InBeCsI$_4$ in P2$_1$/m, no. 11
functional: r2SCAN+rVV10
enthalpy of formation: -0.96 eV/atom

RuNiSrGe$_2$ in I-4m2, no. 119
functional: DFT (r2SCAN)
enthalpy of formation: -0.54 eV/atom

SrLaAgZn in F-43m
functional: DFT (r2SCAN)
enthalpy of formation: -0.24 eV/atom

ScHf2InC in P4/mmm
functional: DFT (r2SCAN)
enthalpy of formation: -0.65 eV/atom

HgAuAsS3 in Cc
functional: r2SCAN+rVV10
enthalpy of formation: -0.13 eV/atom

Zn$_{11}$RhHf in C2/m, no. 12
functional: DFT (r2SCAN)
enthalpy of formation: -0.19 eV/atom

C$_{10}$H$_8$Br$_2$Cl$_2$N$_2$Pt in P-1, no. 2
functional: r2SCAN+rVV10
enthalpy of formation: -0.09 eV/atom

MnNiLu$_2$O$_6$ in P2$_1$/c, no. 14
functional: r2SCAN+U
enthalpy of formation: -2.84 eV/atom